DFT results

TiNi₂Cu (space group P4/mmm), Pt_Ni center, 6.25% Pt substitution | r2SCAN+SOC | D(E) averaged from about 0.4 eV below to about 0.4 eV above EF 0.468 states/eV per atom
Sc₃HfSn₂C₂ (space group P3m1), V_Sc× center (site 3 of 3), 32-atom simulation cell | DFT-PBEsol | D(E) averaged from about 0.4 eV below to about 0.4 eV above EF 0.368 states/eV per atom